DFT results

crystal  space group  case  functional  result
Zr4FeNi  I422  Co substituting for Fe, 1 in 4  GGA-PBEsol  density of states within about 0.4 eV of the Fermi level 1.219 states/eV per atom
Ca2Pt3PdAl4  No. 115  Ir substitutional on Pt (Ir_Pt) (4-fold site), 1/12 substitution  HSE06  density of states within about 0.4 eV of the Fermi level 0.397 states/eV per atom
AuCuZn2  Pmmn  Co substituting for Cu, 1 in 8  GGA-PBEsol  density of states within about 0.4 eV of the Fermi level 0.319 states/eV per atom; spin polarisation near the Fermi level -7.07 %; net spin moment of the cell 0.705 μB; largest spin moment on one atom 0.754 μB
BaLaNi2As2  No. 164  Pb substitutional on As (Pb_As), 1/8 substitution  AM05  density of states within about 0.4 eV of the Fermi level 0.748 states/eV per atom
Nb3WMo6  No. 11  -  HSE03  density of states within about 0.4 eV of the Fermi level 0.447 states/eV per atom
Zr4NiSn  No. 124  -  LDA  density of states within about 0.4 eV of the Fermi level 1.236 states/eV per atom
La2PtAs2  P63/mmc  Sn substituting for As (6-fold site), 1 in 12  GGA-PBEsol  density of states within about 0.4 eV of the Fermi level 0.354 states/eV per atom
Mg8YAg4  No. 12  Zn substitutional on Mg (Zn_Mg) (12-fold site), 1/16 substitution  GGA-PBEsol  density of states within about 0.4 eV of the Fermi level 0.479 states/eV per atom